Calculated properties

Crystal; Case; Method; Minimum bond length from adsorbed-species hydrogen to surface ruthenium [Å]
atomic H adsorbed on Ru(10-15) precovered with 1.2 dmbd per nm²; 1.69 nm² cell, dmbd: 2,3-dimethylbutadiene; rev-vdW-DF2; 1.82